Calculations on the (110) facet of L21 MnFe2Si (t_film = 7.8 Å) with PBEsol (remark: doubtful) yield a work function φ of 4.9 eV. Calculations on the (010) surface of Nb2WCN2 (space group Amm2) (4.4 Å film) with PBE yield a work function φ of 3.7 eV. Calculations on an ultrathin sheet of Sn3H (Br substituted for the outermost H atoms) with PBE yield a work function φ of 5.7 eV. With PBE, we obtain for the (10-10) facet of RhCo (space group No. 166) (t_film = 6.1 Å) a work function φ of 4.6 eV. With r²SCAN, we obtain for the (100) surface of TiSi (space group Cmmm) (9.0 Å film) a work function φ of 3.9 eV. With PBE, we obtain for a (111) film of Au (about 12 Å thick) a work function φ of 5.1 eV. Calculations on the (110) surface of RuCoGa2 (space group P4/mmm) (8.2 Å film) with PBEsol yield a work function φ of 4.9 eV. Calculations on an ultrathin sheet of 1T-TiSe2 (space group No. 164) (3 monolayers) with PBE yield a work function φ of 5.4 eV.